DFT results

compound & case & functional & result \\
\hline
transition state for the oxidative addition reaction MoBr₄ + H₂O → MoH(OH)Br₄ in the gas phase & singlet path & ωB97X-D3(BJ) & bond-breaking O···H distance 1.42 angstrom; O-H Mayer bond order (breaking bond) 0.32; Mo···O separation in the nascent bond 2.04 angstrom; Mayer bond order of the incipient Mo···O bond 0.74; Mo···H separation in the nascent bond 1.65 angstrom; Mayer bond order of the incipient Mo···H bond 0.58 \\
transition state for the oxidative addition reaction IrH(CO)₃ + CH₃OH → IrH₂(CH₃O)(CO)₃ in the gas phase & singlet path & ωB97X-D3(BJ) & bond-breaking O···H distance 1.37 angstrom; O-H Mayer bond order (breaking bond) 0.35; Ir···O separation in the nascent bond 2.14 angstrom; Mayer bond order of the incipient Ir···O bond 0.44; Ir···H separation in the nascent bond 1.67 angstrom; Mayer bond order of the incipient Ir···H bond 0.53 \\